Crystal, Space group, Method, Remark, Result
SnGe2ZnO4, Pm, r²SCAN+rVV10, -, directionally averaged hole effective mass (harmonic mean) 0.508 m_0; highest Gamma-point phonon wavenumber of the calculated cell 657.1 cm-1; mixing energy relative to Sn3ZnO4 and Ge3ZnO4 in the Pm structure -1.804 meV/atom
AtK2LaO6, "Fm-3m, cubic", PBEsol, doubtful, directionally averaged hole effective mass (harmonic mean) 2.154 m_0
Pt4I3Br9, P1, PBEsol, doubtful, directionally averaged hole effective mass (harmonic mean) 0.870 m_0
GeO6Pd2, "C2/m, monoclinic", PBEsol, -, directionally averaged hole effective mass (harmonic mean) 2.379 m_0